formula, system, method, remark, result
the reaction HCOOH* → HCO* + OH* on Ru(0001) precovered with 1.3 hfac per nm², "1.59 nm² cell, hfac: hexafluoroacetylacetonate", harmonic transition-state theory on optB88-vdW//rev-vdW-DF2, the same calculation in rev-vdW-DF2 missed its lab check on clean surfaces' barriers; an adsorbed state may be short-lived, log10 of the forward rate constant in s⁻¹ at 200 °C 8.1; log10 of the forward rate constant in s⁻¹ at 300 °C 8.9; log10 of the forward rate constant in s⁻¹ at 400 °C 9.4
CH3OH* → CH3O* + H* on Mo(321) precovered with 1.2 C6H6/nm², cell cross-section 1.67 nm^2, harmonic transition-state theory on rev-vdW-DF2, this method missed its lab check on clean surfaces' barriers, "log10 of the forward rate constant in s⁻¹ at 200 °C 11.3; log10 of the forward rate constant in s⁻¹ at 300 °C 11.6; log10 of the forward rate constant in s⁻¹ at 400 °C 11.9; log10 of the site-normalized backward rate constant in s⁻¹ at unit coverages, 300 °C -4.8"
breakdown of CH3OH* into CH3* and OH* on an Ir(111) surface carrying a preadsorbed Cl layer of 7.8 atoms per nm², cell cross-section 1.03 nm^2, harmonic transition-state theory on RPBE//rev-vdW-DF2, "the layer rearranges into a higher form than its reference, and a lower one may exist; the search may have missed a lower arrangement of the layer; a lower path, on which other bonds change too, may exist; the reactant is unbound in this method, so this means little", log10 of the forward rate constant in s⁻¹ at 200 °C -16.3; log10 of the forward rate constant in s⁻¹ at 300 °C -11.1; log10 of the forward rate constant in s⁻¹ at 400 °C -7.5
the reaction Rh(cod)* + O* → Rh* + cyclo[CH(O)CH2CH2CHCHCH2CH2CH]* on Rh(100), "cod: 1,5-cyclooctadiene", harmonic transition-state theory on optB88-vdW//rev-vdW-DF2, "the same calculation in rev-vdW-DF2 missed its lab check on barriers; the saddle is only one stage's, and another may be higher; DFT didn't follow the whole path", "log10(k_f/s⁻¹) at 200 °C, per site at unit coverages -8.8; log10(k_f/s⁻¹) at 300 °C, per site at unit coverages -5.2; log10(k_f/s⁻¹) at 400 °C, per site at unit coverages -2.7; log10 of the site-normalized backward rate constant in s⁻¹ at unit coverages, 300 °C 3.4"
Al(N(CH3)2)3* → Al(N(CH3)2)2* + N(CH3)2* on the Al-terminated (100) surface of RuAl with 5.0 Cl/nm² preadsorbed, cell cross-section 1.61 nm^2, harmonic transition-state theory on optB88-vdW//rev-vdW-DF2, "the same calculation in rev-vdW-DF2 missed its lab check on clean surfaces' barriers; the layer rearranges into a higher form than its reference, and a lower one may exist; may be too fast, as any rise to the separated fragments isn't counted", log10 of the forward rate constant in s⁻¹ at 200 °C -2.9; log10 of the forward rate constant in s⁻¹ at 300 °C -0.1; log10 of the forward rate constant in s⁻¹ at 400 °C 1.8
the reaction HCO* → CH* + O* on Ni-terminated δ-Ni2Si(100) (axes b < a < c) precovered with 15.3 Si per nm², 1.05 nm² cell, harmonic transition-state theory on RPBE//rev-vdW-DF2, -, "log10 of the forward rate constant in s⁻¹ at 200 °C 6.4; log10 of the forward rate constant in s⁻¹ at 300 °C 7.6; log10 of the forward rate constant in s⁻¹ at 400 °C 8.5; log10 of the site-normalized backward rate constant in s⁻¹ at unit coverages, 300 °C -8.5"